{"compound": "trigonal TiSeS", "space_group": "P-3m1", "system": "-0.8% uniaxial strain parallel to [11-20]", "method": "PBE+D3(BJ)", "mean strain normal to the load axis [%]": 0.143}
{"compound": "LaCuOS", "space_group": "P4/nmm", "system": "+2% biaxial strain in the (001) plane, other dimensions held", "method": "DFT-PBEsol", "remark": "without LO-TO splitting", "highest Γ-point phonon frequency [cm-1]": 445}
{"compound": "tetragonal TaLiO₃", "space_group": "P4/mbm", "method": "DFT-PBE", "energy relative to the R3c phase [meV atom⁻¹]": 89.82}
{"compound": "rhombohedral SbAlP₂", "space_group": "R3m", "method": "DFT-PBE", "average volume per atom [Å^3/atom]": 27}